DFT results

WC-type MoN in #187 (+2.4% biaxial strain in (0001), no Poisson relaxation) was studied in PET-MAD-S 1.6 (machine-learned potential), where its strain energy E_s equals 20.94 meV/atom and its direction-averaged in-plane stress σ_ip (positive for tension) equals 13.45 GPa.

Within MACE-MPA-0 (machine-learned potential), ScGaAl2N4 in #8 is found to have a volume per atom of 11.8 Å³ per atom.